Computed values

HSE06+SOC run on GeSb2Se4 (#160), positive charge carriers (holes) finished: thermopower at 600 K for a doping level of 1e+18 cm⁻³ = 47 μV/K, thermopower at 600 K for a doping level of 1e+19 cm⁻³ = 148 μV/K, thermopower at 600 K for a doping level of 1e+20 cm⁻³ = 135 μV/K, thermopower at 600 K for a doping level of 1e+21 cm⁻³ = 46 μV/K
HSE06+SOC run on zirconium molybdenum oxide ZrMo2O8 (#164), positive charge carriers (holes) finished: thermopower at 600 K for a doping level of 1e+18 cm⁻³ = 843 μV/K, thermopower at 600 K for a doping level of 1e+19 cm⁻³ = 645 μV/K, thermopower at 600 K for a doping level of 1e+20 cm⁻³ = 446 μV/K, thermopower at 600 K for a doping level of 1e+21 cm⁻³ = 250 μV/K
HSE06+SOC run on Ca4O3F2 (#12), n-type carriers finished: thermopower at 600 K for a doping level of 1e+18 cm⁻³ = -508 μV/K, thermopower at 600 K for a doping level of 1e+19 cm⁻³ = -312 μV/K, thermopower at 600 K for a doping level of 1e+20 cm⁻³ = -136 μV/K
r2SCAN+SOC run on intermetallic Li2CdSn (#216), n-type carriers (remark: The undoped crystal's own electrons and holes change the coefficient by 10 μV/K or more up to 10²⁰ per cm³ at 300 K, up to 10²⁰ at 600 K and up to 10²¹ at 900 K, and the second set's often at heavier doping and lower temperature too. Those values, of which some even have their sign reversed, hang on the overlap, and on giving electrons and holes the same relaxation time. r2SCAN can close a real gap. HSE06 gives these bands no gap) finished: thermopower at 600 K for a doping level of 1e+18 cm⁻³ = 33 μV/K, thermopower at 600 K for a doping level of 1e+19 cm⁻³ = 29 μV/K, thermopower at 600 K for a doping level of 1e+20 cm⁻³ = -11 μV/K, thermopower at 600 K for a doping level of 1e+21 cm⁻³ = -110 μV/K
HSE06+SOC run on mullite-type Al5O6(BO3), positive charge carriers (holes) (remark: The holes are so heavy that they may hop rather than move in bands, which the calculation assumes) finished: thermopower at 600 K for a doping level of 1e+18 cm⁻³ = 802 μV/K, thermopower at 600 K for a doping level of 1e+19 cm⁻³ = 604 μV/K, thermopower at 600 K for a doping level of 1e+20 cm⁻³ = 405 μV/K, thermopower at 600 K for a doping level of 1e+21 cm⁻³ = 202 μV/K
r2SCAN+SOC run on Pd3TlH (Pm-3m), holes (remark: The undoped crystal's own electrons and holes change the coefficient by 10 μV/K or more up to 10²¹ per cm³ at 300 K, up to 10²¹ at 600 K and up to 10²¹ at 900 K, and the second set's often at heavier doping and lower temperature too. Those values hang on the overlap, and on giving electrons and holes the same relaxation time. r2SCAN can close a real gap. HSE06 gives these bands no gap) finished: thermopower at 600 K for a doping level of 1e+18 cm⁻³ = 17 μV/K, thermopower at 600 K for a doping level of 1e+19 cm⁻³ = 17 μV/K, thermopower at 600 K for a doping level of 1e+20 cm⁻³ = 17 μV/K, thermopower at 600 K for a doping level of 1e+21 cm⁻³ = 17 μV/K
r2SCAN+SOC run on BiSiSe3 (#148), positive charge carriers (holes) (remark: The undoped crystal's own electrons and holes change the coefficient by 10 μV/K or more up to 10¹⁸ per cm³ at 600 K and up to 10¹⁹ at 900 K, and the second set's often at heavier doping and lower temperature too. Those values hang on the gap, and on giving electrons and holes the same relaxation time. r2SCAN usually makes a gap too narrow. HSE06 gives these bands a gap of 0.72 eV) finished: thermopower at 600 K for a doping level of 1e+18 cm⁻³ = 487 μV/K, thermopower at 600 K for a doping level of 1e+19 cm⁻³ = 320 μV/K, thermopower at 600 K for a doping level of 1e+20 cm⁻³ = 152 μV/K, thermopower at 600 K for a doping level of 1e+21 cm⁻³ = 57 μV/K
HSE06+SOC run on molybdenum oxide MoO3 (#33), positive charge carriers (holes) finished: thermopower at 600 K for a doping level of 1e+18 cm⁻³ = 842 μV/K, thermopower at 600 K for a doping level of 1e+19 cm⁻³ = 644 μV/K, thermopower at 600 K for a doping level of 1e+20 cm⁻³ = 446 μV/K, thermopower at 600 K for a doping level of 1e+21 cm⁻³ = 248 μV/K
HSE06+SOC run on scandium rhodium silicide ScRhSi2 (#62), positive charge carriers (holes) finished: thermopower at 600 K for a doping level of 1e+18 cm⁻³ = 3 μV/K, thermopower at 600 K for a doping level of 1e+19 cm⁻³ = 3 μV/K, thermopower at 600 K for a doping level of 1e+20 cm⁻³ = 3 μV/K, thermopower at 600 K for a doping level of 1e+21 cm⁻³ = 7 μV/K
HSE06 hybrid DFT run on Ba2NdBiO6 (C2/m), electrons finished: thermopower at 600 K for a doping level of 1e+18 cm⁻³ = -502 μV/K, thermopower at 600 K for a doping level of 1e+19 cm⁻³ = -309 μV/K, thermopower at 600 K for a doping level of 1e+20 cm⁻³ = -158 μV/K, thermopower at 600 K for a doping level of 1e+21 cm⁻³ = -65 μV/K
r2SCAN+SOC run on Ag2ZnAlF7 (Imma), electrons finished: thermopower at 600 K for a doping level of 1e+18 cm⁻³ = -504 μV/K, thermopower at 600 K for a doping level of 1e+19 cm⁻³ = -308 μV/K, thermopower at 600 K for a doping level of 1e+20 cm⁻³ = -131 μV/K
HSE06+SOC run on magnesium hafnium oxide MgHfO3 (#148), positive charge carriers (holes) finished: thermopower at 600 K for a doping level of 1e+18 cm⁻³ = 876 μV/K, thermopower at 600 K for a doping level of 1e+19 cm⁻³ = 677 μV/K, thermopower at 600 K for a doping level of 1e+20 cm⁻³ = 479 μV/K, thermopower at 600 K for a doping level of 1e+21 cm⁻³ = 279 μV/K
HSE06+SOC run on CdSnAsP (#24), positive charge carriers (holes) finished: thermopower at 600 K for a doping level of 1e+18 cm⁻³ = 566 μV/K, thermopower at 600 K for a doping level of 1e+19 cm⁻³ = 372 μV/K, thermopower at 600 K for a doping level of 1e+20 cm⁻³ = 199 μV/K, thermopower at 600 K for a doping level of 1e+21 cm⁻³ = 82 μV/K
HSE06+SOC run on ordered CdGeAs1.5P0.5 (#5), n-type carriers finished: thermopower at 600 K for a doping level of 1e+18 cm⁻³ = -238 μV/K, thermopower at 600 K for a doping level of 1e+19 cm⁻³ = -91 μV/K
HSE06+SOC run on zinc beryllium selenide Zn3BeSe4 (#121), n-type carriers finished: thermopower at 600 K for a doping level of 1e+18 cm⁻³ = -352 μV/K, thermopower at 600 K for a doping level of 1e+19 cm⁻³ = -169 μV/K, thermopower at 600 K for a doping level of 1e+20 cm⁻³ = -51 μV/K
HSE06 hybrid DFT run on beta-PrZnPO (R-3m), holes finished: thermopower at 600 K for a doping level of 1e+18 cm⁻³ = 598 μV/K, thermopower at 600 K for a doping level of 1e+19 cm⁻³ = 400 μV/K, thermopower at 600 K for a doping level of 1e+20 cm⁻³ = 205 μV/K, thermopower at 600 K for a doping level of 1e+21 cm⁻³ = 43 μV/K